a free-standing (100) film of 6 cation layers cut from polar orthorhombic (Pca21) ZrO2, polar axis c, with 4 H2O taken up on each face per 26 Å² cell
functional: one-shot HSE06 on r²SCAN+rVV10 orbitals and geometries
remark: not checked against measurements; some molecules are loosely bound and turn easily; sensitive to the arrangement of H
ionization potential change ΔI compared with the bare slab (bulk valence band top to vacuum level, both faces averaged): -1.29 eV